compound & space group & system & theory & remark & result & expt. \\
\hline
LiNbF6 & R-3 & (0001) surface, atoms: as cut & r²SCAN+rVV10 & - & semi-local DFT ionization potential (IP) 10.94 eV; semilocal EA 4.88 eV & - \\
PtCuBe4 & F-43m & (311) surface & r2SCAN & - & surface energy 2.29 J/m^2 & - \\
tricalcium tellurate & R$\bar{3}$, rhombohedral & (11$\bar{2}$0) facet & band alignment in G0W0 (on r²SCAN's bands) & from the mean of two faces 0.8 eV apart; about 1.5 eV less on a face of like energy & G₀W₀ ionization energy (IE) of the lowest-energy facet 7.15 eV; depth of the G0W0 conduction band minimum below the vacuum level at the most stable surface 1.12 eV & - \\
Sr7Sn10As12 & C2/m & - & r²SCAN+rVV10 & - & net magnetic moment μ 0.00 Bohr magnetons per atom & - \\
IrTa7Nb7ReO40 & P1 & - & r²SCANh & - & calculated E$_{gap}$ 2.09 eV & - \\
CePmN$_{2}$ & Fd$\bar{3}$m, cubic & - & r2SCAN & - & bulk modulus K 135 GPa & - \\
Cs$_{3}$Ta$_{18}$W$_{12}$Sn$_{2}$Sb$_{4}$ & C2/m, monoclinic & - & r²SCAN+rVV10 & - & D$_{calc}$ 11.38 g/cm^3; formation energy with respect to competing phases 127 meV/atom; cohesion energy 7.03 eV per atom; total density of states (TDOS) at E$_{F}$ 0.68 per eV per atom & - \\
RuPd & P4/nmm, tetragonal & - & r2SCAN & - & bulk modulus K 236 GPa & - \\
Sr$_{2}$BiGaO$_{6}$ & P2$_{1}$/c, monoclinic & - & HSE06 & - & calculated E$_{gap}$ 2.10 eV & - \\
Hf$_{3}$ZrO$_{8}$ & C2/c, monoclinic & - & r2SCAN & - & shear modulus of elasticity 47 GPa; modulus of elasticity in tension 131 GPa & - \\
Rh$_{4}$As$_{3}$Se$_{5}$ & R3, rhombohedral & - & r2SCAN & - & enthalpy of formation -0.60 eV per atom & - \\
Ni$_{6}$Cu$_{3}$InGa$_{2}$ & P$\bar{3}$m1, trigonal & - & r2SCAN & - & enthalpy of formation -0.15 eV per atom & - \\
dicalcium stannate & Pbam, orthorhombic & (111) facet & r2SCAN & - & semi-local DFT ionization potential (IP) 5.54 eV; semilocal EA 2.02 eV & - \\
barium tungsten oxide-II & - & - & HSE06 & - & calculated E$_{gap}$ 5.31 eV & - \\
Cd$_{2}$Al$_{4}$S$_{7}$ & Cmm2, orthorhombic & - & r²SCAN+rVV10 & - & enthalpy of formation -1.07 eV per atom & - \\
Eu$_{6}$ClF$_{13}$ & P2$_{1}$/c, monoclinic & - & r2SCAN & - & mean atomic volume 14.9 Å3/atom & - \\
Mn$_{4}$Co$_{4}$Ni$_{4}$GeSi$_{3}$ & P$\bar{4}$3m, cubic & - & r2SCAN & - & net magnetic moment μ 1.47 Bohr magnetons per atom & - \\
PtTi5O12 & P2/c & (110) surface & PET-MAD & - & MLIP molecular adsorption energy of H$_{2}$O (MLIP-relaxed structures) -1.92 eV & - \\
LaRh$_{2}$B$_{2}$ & Fddd, orthorhombic & (111) facet, slab: large & RPBE & - & RPBE-calculated hydrogen adsorption energy ΔE_H* -0.47 eV; RPBE-calculated nitrogen adsorption energy ΔE_N* -1.60 eV; RPBE adsorption energy of H relative to that of N 1.13 eV & - \\
W6Re2PtC7 & P-6m2 & compare: mixture & BEEF-vdW against the same mixture relaxed again & - & formation energy from competing phases (BEEF-vdW) 59 meV/atom & - \\
Mg$_{7}$Zn$_{8}$AlOF$_{31}$ & Cmm2, orthorhombic & - & r²SCAN+rVV10 & - & energy of the self-trapped hole level above the valence band maximum 3.13 eV; E$_{ST}$ (hole) 1.53 eV & - \\
Ba$_{6}$CaNi$_{2}$W$_{3}$O$_{18}$ & P$\bar{3}$m1, trigonal & - & r2SCAN & - & largest local moment 1.68 μ_B; μ$_{0M}$ 0.00 T; magnetic energy difference ΔE = E$_{other}$ − E$_{FM}$ (lowest-energy other order) -10 meV per magnetic atom & - \\
NdMo$_{2}$Fe$_{10}$ & Immm, orthorhombic & - & r2SCAN & - & bulk modulus K 148 GPa & - \\
stannic selenide & C2/m, monoclinic & - & r²SCAN+rVV10 & - & enthalpy of formation -0.42 eV per atom & SnSe2 (P-3m1): formation enthalpy -0.4308 eV/atom (298 K) \\
Pt2ZrIn & P63/mmc & - & r2SCAN & - & net magnetic moment μ 0.00 Bohr magnetons per atom & - \\
TaNb2Pb & P4/nmm & - & r²SCAN+rVV10 & - & mean atomic volume 20.8 Å3/atom & - \\
Ge$_{4}$Se$_{3}$S & P$\bar{1}$, triclinic & - & r²SCAN+rVV10 & - & shear modulus of elasticity 21 GPa; modulus of elasticity in tension 51 GPa & - \\
Na$_{2}$Cu$_{2}$MgZnTe$_{4}$ & Pm, monoclinic & - & DD-r²SCANH with spin-orbit coupling & - & bandgap difference (lowest direct − fundamental, DD-r2SCANH) 0.00 eV & - \\
Cu3TiO4 & P2/m & - & r²SCAN+U+rVV10 & - & mean atomic volume 11.3 Å3/atom & - \\
Hf$_{2}$Zr$_{4}$Pb$_{2}$SnC$_{4}$ & P$\bar{6}$m2, hexagonal & - & PBEsol & - & D$_{calc}$ 9.75 g/cm^3; formation energy with respect to competing phases 24 meV/atom; total density of states (TDOS) at E$_{F}$ 0.24 per eV per atom & - \\
CaY$_{2}$HfSe$_{6}$ & Pmn2$_{1}$, orthorhombic & - & G0W0 with spin-orbit coupling & - & calculated E$_{gap}$ 1.46 eV & - \\
Bi$_{2}$Se & P$\bar{3}$m1, trigonal & - & r²SCAN+rVV10 & - & mean atomic volume 32.0 Å3/atom & - \\